Simulation summary

Formula	Space group	Case	Functional	Remark	Isotropic ²⁷Al hyperfine coupling a [MHz]	Axial ²⁷Al hyperfine coupling b (A∥ = a + 2b) [MHz]
alpha-Al2O3	-	Ir_i, charge +2, spin 1/2, about Ci symmetry, nucleus: Al with 6 O at 1.81 to 2.09 Å, 2.87 Å from the atom with the most spin, mean of 2 alike	r2SCAN on HSE06 geometries	the isotropic part lacks core polarization	-3.29	0.65
wurtzite AlN	P63mc	Zr on Al's site next to interstitial H, charge -1, spin 1/2, about Cs symmetry, nucleus: Al with 4 N at 1.81 to 1.90 Å, 3.23 Å from the atom with the most spin, mean of 2 alike	r2SCAN on HSE06 geometries	the isotropic part lacks core polarization	58.0	2.62